{"compound": "RbKBr₂F₂", "space_group": "Cmmm, No. 65", "system": "1:1 superlattice", "method": "DFT-PBEsol", "ΔEf [eV atom⁻¹]": -1.91}